Simulation summary

## Sn6MgZnO8 [P1, #1]
HSE results
remark: doubtful: it includes the strain energy of another functional's geometry
energy of mixing from Sn3ZnO4 and Sn3MgO4 in the P-1 structure: -0.418 meV/atom